Formula  Symmetry  Case  Functional  Remark  Surface energy σ [J/m2]
Tl$_{3}$SrBiTe$_{4}$  #8  (31-2) slab  r2SCAN+rVV10  -  0.31
KBaHgSb  P4/nmm  (100) surface  DFT-r2SCAN  -  0.38
InMo$_{3}$S$_{3}$  #176  (25-70) slab  r2SCAN+rVV10  -  0.34
GaAlTeSe2  Cc  (010) surface  r2SCAN+rVV10  -  0.43
AgHg$_{2}$InTe$_{4}$  #111  (102) slab  DFT-r2SCAN  -  0.22
ScSiCN  P63mc  (11-20) surface  DFT-r2SCAN  -  2.09
Ti$_{3}$W$_{5}$Co$_{2}$  #123  (001) slab  DFT-r2SCAN  -  2.52
Pb$_{2}$Ni$_{3}$O$_{9}$  #197  (111) slab  DFT-r2SCAN  -  0.95
MnPd$_{4}$Ag  #123  (100) slab  DFT-r2SCAN  -  1.58
NaAsN$_{2}$  #122  (111) slab  DFT-r2SCAN  may be polar  1.40
Sr$_{2}$ScCrAsO$_{3}$  #129  (201) slab  DFT-r2SCAN  perhaps lowered by a distortion  1.04
Rb3Hg2  Immm  (001) surface  DFT-r2SCAN  -  0.11